Computed values

With PBE, we obtain for YAl5N6 in P3m1, No. 156 (ε_biax = +4.5% in the (11-20) plane, all other strains zero) a calculated bandgap of 2.37 eV. Calculations on TiGeO4 in P-421m, No. 113 with r2SCAN yield a calculated bandgap of 1.97 eV. Calculations on Ba2ZrTiO6 in Fm-3m, No. 225 with PBEsol yield an enthalpy of formation of -3.30 eV atom⁻¹. Calculations on Fe2Co3Pt in Cmmm, No. 65 (biaxial ε∥ = -3%, (001) plane) with EAM (force field) yield a strain energy of 9.825 meV per atom and an average in-plane stress (σxx + σyy)/2 (tensile > 0) of -4.014 GPa.